First-principles data

Formula & Space group & Functional & Remark & Average electron effective mass [m0] \\
\hline
Ga4PAs2Sb & P-4m2 & PBEsol & - & 0.03 \\
rhombohedral SrZnO2 & R-3m & r2SCAN & - & 0.54 \\
rhombohedral CsYSe2 & R-3m & r2SCAN & - & 0.48 \\
CdGaSbTe & R3m & r2SCAN & doubtful: the gap is so narrow that the bands may be inverted & 0.02 \\
monoclinic Pb2Ca2IBr7 & Cm & HSE06+D3(BJ) & - & 0.60 \\
monoclinic InGaAs2O8 & C2 & r²SCAN+D3(BJ)-ATM & - & 0.44 \\
orthorhombic PbHg2ZnTe4 & Pmm2 & r²SCAN+rVV10+SOC & doubtful: the gap is so narrow that the bands may be inverted & 0.17 \\
triclinic YLu3S8 & P1 & PBEsol & - & 0.37 \\
Zn2SnGePAs3 & P1 & PBEsol & doubtful: the gap is so narrow that the bands may be inverted & 0.02 \\
CuCd2AlS4 & I-4 & r²SCAN+D4 & - & 0.19 \\
tetragonal Na2LiAlI4 & I4/mmm & PBEsol & - & 0.19 \\
cubic MgHfF6 & Fm-3m & PBEsol & - & 0.61 \\
orthorhombic KAlS2 & Ama2 & SG4 & - & 0.38 \\
tetragonal ordered Cs0.5Rb0.5Cl & P4/mmm & PBEsol & - & 0.35 \\
monoclinic Cs5HBrF3 & Cm & r2SCAN & - & 0.91 \\
orthorhombic CsZnI3 & Cmc2_1 & LDA & - & 0.31 \\
ZnAl2ZrN4 & Pm & r2SCAN & - & 0.36 \\
trigonal Cs2SrMnBr6 & P-3m1 & r2SCAN & - & 1.88 \\
Sr5CaO6 & C2/m & PBEsol & doubtful & 0.51 \\
cubic Au3VTe4 & P-43m & PBEsol & doubtful & 1.34 \\
trigonal K6O2Se & P-31m & MVS & - & 0.44 \\
orthorhombic In3Ga2Sb3Te3 & Pmm2 & r2SCAN & - & 0.07 \\
tetragonal PoGa2Te4 & I4/m & r2SCAN & - & 0.21 \\
tetragonal Ba4GeS5 & I4 & vdW-DF-cx & - & 0.46 \\
orthorhombic Hf2PbSiO8 & Cmm2 & mTASK & - & 0.48 \\
monoclinic Tl2GeSeTe & P2_1/m & vdW-DF-cx & - & 0.20 \\
monoclinic Cu2CdSiSSe3 & Cm & optB86b-vdW & - & 0.09 \\
monoclinic SrH2PbO2Br2 & Cm & PBEsol+D3(BJ) & - & 0.47 \\
monoclinic Fr2PI3Br2 & Cm & r2SCAN & doubtful & 0.66 \\
rhombohedral AlRhF6 & R-3 & HLE17 & - & 5.18 \\
monoclinic Sc3In3Al2N8 & P2/m & PBEsol & doubtful & 0.31 \\
trigonal Sn4Te2S3Se3 & P3m1 & r²SCAN+D3(BJ) & - & 0.35 \\